tetragonal Mn2SSe (space group P4/nmm) by DFT (r2SCAN) -> net magnetic moment 0.00 μB/atom